DFT results

crystal & symmetry & system & method & remark & result \\
\hline
PtSn2 & P21/c & (001) surface, 12.0 Å film & PBEsol & - & work function Φ 4.38 eV \\
ordered In$_{0.4}$Ga$_{0.6}$P & C2 & neutral phosphorus interstitial (P$_{\mathrm{i}}$), pure-element reservoirs, 30-atom supercell & PBEsol & - & defect formation energy 3.05 eV \\
Na4GaI5 & C2/m & (100) surface, 13.1 Å film & N12 & - & calculated bandgap energy 2.82 eV \\
Ga$_{3}$NiSc$_{3}$Si$_{2}$ & P31m & neutral nickel-on-silicon antisite (Ni$_{\mathrm{Si}}$), 27 atoms per supercell & r2SCAN & - & density of electronic states g(E) within roughly 0.4 eV on either side of the Fermi level 0.374 states/eV per atom \\
Ni$_{4}$CoFeS$_{8}$ & I-4m2 & neutral sulfur-on-nickel antisite (S$_{\mathrm{Ni}}$), pure-element reservoirs, 28-atom supercell & HSE06 & doubtful: it includes the strain energy of another functional's geometry & defect formation energy 3.53 eV \\
AlAg$_{7}$ & I4/mmm & - & PET-OMat-S (machine-learned potential) & - & C44 37.63 GPa; Poisson's ratio (Voigt–Reuss–Hill average) 0.382; longitudinal sound velocity v$_{l}$ (polycrystalline) 3.619 km/s; polycrystalline shear wave velocity 1.583 km/s; Debye characteristic temperature from elastic data 205.1 K \\
YOs2Si2 & I4/mmm & - & r2SCAN & - & density of electronic states g(E) within roughly 0.2 eV on either side of the Fermi level 0.551 states/eV per atom \\
ThBaCs$_{2}$S$_{4}$ & P2/m & - & HSE06 & - & calculated widest DOS gap near the Fermi level E$_{F}$ 3.028 eV; calculated E$_{LUMO}$ − E$_{HOMO}$ 3.028 eV \\
Sc4InSnC2 & P-6m2 & La substituting for Sc (site 1 of 2), 1 in 16 & HSE06 & - & energy of substitution 1.92 eV \\
YGaN2 & P3m1 & (11-20) surface, 5.3 Å film & HSE06 & - & calculated bandgap energy 2.07 eV \\
Al$_{3}$CuNiPdY$_{3}$ & P3 & - & r2SCAN & - & unit-cell parameter a 7.085 Å; lattice constant c 3.936 Å \\
TaWS2Se2 & - & Br substituting for Se (next to 1 Ta and 2 W) in a sheet, 1 in 12 & PET-OMAD-S (machine-learned potential) & - & energy of substitution -0.01 eV \\
ordered Hf$_{0.5}$Zr$_{0.5}$S$_{1.25}$Te$_{0.75}$ & Pm & - & r²SCAN+D3(BJ) & - & average interlayer distance d 6.468 Å \\
HfTi3Si2C6 & P3m1 & neutral C vacancy (site 4 of 6), 48-atom cell, from the pure elements & PBEsol & - & defect formation energy 1.67 eV \\
Cu$_{2}$Ag$_{3}$Au$_{2}$ & Cmmm & (100) slab, 10.2 Å thick film & PET-OMAD-S (machine-learned potential) & - & E$_{surf}$ 1.25 J/m² \\
ZnPtSc & P-62m & - & WC & - & density of electronic states g(E) within roughly 0.4 eV on either side of the Fermi level 0.687 states/eV per atom \\
GeSi2 & P21/m & (100) surface, 11.0 Å film, hydrogen-capped & rev-vdW-DF2 & - & VBM depth below vacuum 5.00 eV \\
TiTaMo2 & P4/mmm & Zr substituting for Ta, 1 in 8 & r2SCAN & - & energy of substitution 0.75 eV \\
Al$_{2}$GaZr & I4/mmm & zinc substituting for gallium (Zn$_{\mathrm{Ga}}$), substitution level 1/9 & r2SCAN & - & density of electronic states g(E) within roughly 0.4 eV on either side of the Fermi level 0.327 states/eV per atom \\
BiNb$_{5}$ & C2/m & - & HSE12s & - & density of electronic states g(E) within roughly 0.4 eV on either side of the Fermi level 0.612 states/eV per atom \\
CdZn3STe3 & Pm & neutral Cd vacancy (next to 1 S and 3 Te), 32-atom cell, from the pure elements & HSE06 & doubtful: it includes the strain energy of another functional's geometry & defect formation energy 3.11 eV \\
CeCu2Si2 & - & (100) film, about 8 Å thick, with Y for the outermost Ce & HSE12s & - & density of electronic states g(E) within roughly 0.2 eV on either side of the Fermi level 0.446 states/eV per atom \\
ordered Mg$_{0.2}$Cd$_{0.8}$O & I4/m & (001) slab, 9.2 Å thick film & r²SCAN+D3(BJ) & - & calculated bandgap energy 0.81 eV \\
Ca$_{2}$SrO$_{3}$ & P-3m1 & - & LDA & - & C13 70.49 GPa; C33 218.1 GPa; C44 85.51 GPa; Poisson's ratio (Voigt–Reuss–Hill average) 0.229; longitudinal sound velocity v$_{l}$ (polycrystalline) 7.267 km/s; polycrystalline shear wave velocity 4.309 km/s \\
Bi2AsTe & R-3m & (10-10) surface, 3.9 Å film & HSE06 & doubtful & work function Φ 4.79 eV \\
Ag$_{2}$TeSe$_{4}$ & Pbam & vanadium substituting for tellurium, substitution level 1/4 & r²SCAN+rVV10 & - & density of electronic states g(E) within roughly 0.4 eV on either side of the Fermi level 0.322 states/eV per atom; spin polarisation of the electronic states near the Fermi level 15.84 %; total magnetic moment per cell 1.305 μB; largest atomic spin magnetic moment 1.802 μB \\
Sc5In2Al & I4/mmm & (100) surface, 6.7 Å film & r2SCAN & - & work function Φ 3.44 eV \\
GeTiSe$_{3}$ & R-3 & free-standing 2D crystal, layer number N = 1 & r²SCAN+rVV10 & - & work function Φ 4.78 eV \\
Ni$_{5}$Co$_{6}$Fe & Immm & (001) slab, 5.2 Å thick film & r2SCAN & - & magnetic moment per atom 1.54 μB per atom \\
NiCo$_{2}$Nb & R-3m & - & vdW-DF2 & - & density of electronic states g(E) within roughly 0.4 eV on either side of the Fermi level 0.806 states/eV per atom; spin polarisation of the electronic states near the Fermi level -9.06 %; largest atomic spin magnetic moment 0.194 μB \\
Al$_{4}$Ga$_{3}$CuBa$_{2}$ & P-4m2 & neutral missing gallium atom (v$_{\mathrm{Ga}}$) (4-fold site), pure-element reservoirs, 30-atom supercell & r2SCAN & - & defect formation energy 1.43 eV \\
CaRbSb & P4/nmm & (100) slab, 13.3 Å thick film & HSE06 & - & calculated bandgap energy 1.54 eV \\